Compound; Symmetry; Case; Functional; Remark; Result
ordered HgSn0.5Si0.5Bi2; I-4; -; r2SCAN; -; N(E) within ~0.2 eV of EF 0.126 states/eV per atom
ordered Sn0.5Ge0.25Si0.25; P3m1; -; OFR2; -; N(E) within ~0.2 eV of EF 0.153 states/eV per atom
GePtTi; P6_3/mmc; -; r2SCAN; doubtful; N(E) within ~0.2 eV of EF 0.660 states/eV per atom
Ti2Al3; C2/m; -; r2SCAN+SOC; -; N(E) within ~0.2 eV of EF 0.749 states/eV per atom
AgInGa; Ima2; on the lattice of AgInSn; LDA; -; N(E) within ~0.2 eV of EF 0.420 states/eV per atom
BaCrF6; R-3m; -; SOGGA11; -; "N(E) within ~0.2 eV of EF 1.008 states/eV per atom; near-EF spin polarization 100 %; maximum site-projected spin moment 1.936 μB"
Ge3LaPt; I4mm; -; HSE06; -; "N(E) within ~0.2 eV of EF 0.199 states/eV per atom; G_Hill 43.87 GPa; Hill-averaged Young's modulus 115.8 GPa; elastic tensor component C11 152.9 GPa; elastic tensor component C12 96.22 GPa; elastic tensor component C13 74.06 GPa"
Cu2SnTe3; Imm2; 6 GPa; SCAN; -; N(E) within ~0.2 eV of EF 0.077 states/eV per atom